DFT results

## LaRh$_3$B$_2$ in P6/mmm, No. 191, (11-21) face
r2SCAN+rVV10 results
surface energy γ: 1.95 J m⁻²

## YHf2W6 in P-3m1, (0001) surface
GGA-PBE results
surface energy γ: 2.16 J m⁻²

## K$_3$Ir$_4$Ge$_4$ in I-43m, No. 217, (110) face, same facet, different termination
r2SCAN+rVV10 results
surface energy γ: 1.03 J m⁻²

## CaAuPb in F-43m, No. 216, (210) face
r²SCAN results
surface energy γ: 0.81 J m⁻²

## WMo$_2$S$_6$ in Cmcm, No. 63, (001) face
r2SCAN+rVV10 results
surface energy γ: 0.19 J m⁻²

## PdPtCu in C2/m, No. 12, (100) face
r²SCAN results
surface energy γ: 1.62 J m⁻²

## Yb2Pd2Cd in P4/mbm, (110) surface
r2SCAN+rVV10 results
surface energy γ: 1.35 J m⁻²

## ThRhGe$_3$ in I4mm, No. 107, (112) face
r2SCAN+rVV10 results
surface energy γ: 1.22 J m⁻²

## β-Sn in I41/amd, (100) surface
r²SCAN results
surface energy γ: 0.50 J m⁻²
expt.: Sn (I41/amd): mean surface energy = 0.685 J/m² (solid-vapour, at the melting point)

## ThPtSi in I4$_1$md, No. 109, (101) face
r2SCAN+rVV10 results
surface energy γ: 1.92 J m⁻²

## full-Heusler LiIrGa$_2$, (331) face
GGA-PBE results
surface energy γ: 0.93 J m⁻²

## PdPtAg in Imm2, No. 44, (001) face
r²SCAN results
surface energy γ: 1.37 J m⁻²

## cubic Laves phase SrPd$_2$ in Fd-3m, No. 227, (211) face
r²SCAN results
surface energy γ: 1.09 J m⁻²

## LiBaPtGe in P21/m, (100) surface
GGA-PBE results
surface energy γ: 0.44 J m⁻²

## Y$_3$Rh$_2$ in R-3, No. 148, (0001) face
r2SCAN+rVV10 results
surface energy γ: 1.32 J m⁻²

## LiHf$_2$Te$_3$ in P6$_3$/mmc, No. 194, (0001) face, same facet, different termination
r2SCAN+rVV10 results
surface energy γ: 0.78 J m⁻²

## Ni2Ga3 in P-3m1, (0001) surface, no spin
r²SCAN results
surface energy γ: 1.61 J m⁻²

## Ti$_2$Cd in I4/mmm, No. 139, (001) face
GGA-PBE results
surface energy γ: 1.37 J m⁻²

## SrLa$_2$Au$_3$Si$_3$ in P-6m2, No. 187, (0001) face
GGA-PBE results
surface energy γ: 0.89 J m⁻²

## B19 MoIr in Pmma, (011) surface
GGA-PBE results
surface energy γ: 2.75 J m⁻²

## LiIr$_2$Al in Fm-3m, No. 225, (331) face
r²SCAN results
surface energy γ: 2.33 J m⁻²

## LT-lithium cobaltate(2 1 0) surface, no spin
r²SCAN results
surface energy γ: 2.09 J m⁻²

## LiBaN in P63/mmc, (10-12) surface
GGA-PBE results
remark: perhaps lowered by a distortion
surface energy γ: 0.07 J m⁻²

## BaBe$_2$Ge$_2$ in I4/mmm, No. 139, (114) face
GGA-PBE results
surface energy γ: 0.66 J m⁻²

## CeRh$_2$In in Fm-3m, No. 225, (111) face
GGA-PBE results
surface energy γ: 0.99 J m⁻²

## Sr$_2$ThC$_6$ in C2/c, No. 15, (100) face, same facet, different termination
r2SCAN+rVV10 results
surface energy γ: 0.86 J m⁻²

## BaCeN$_2$ in P6$_3$/mmc, No. 194, (11-20) face
r2SCAN+rVV10 results
surface energy γ: 0.99 J m⁻²

## TiCuSn in P6$_3$mc, No. 186, (0001) face
r²SCAN results
surface energy γ: 1.37 J m⁻²

## CeTh$_3$ in Pm-3m, No. 221, (110) face
GGA-PBE results
surface energy γ: 1.48 J m⁻²

## HoPd2Si2 in I4/mmm, (103) surface
r²SCAN results
surface energy γ: 1.39 J m⁻²

## Ir$_2$AlSi in I4/mmm, No. 139, (001) face, same facet, different termination
r²SCAN results
surface energy γ: 2.24 J m⁻²

## RhB in P6$_3$/mmc, No. 194, (10-12) face
r²SCAN results
surface energy γ: 1.97 J m⁻²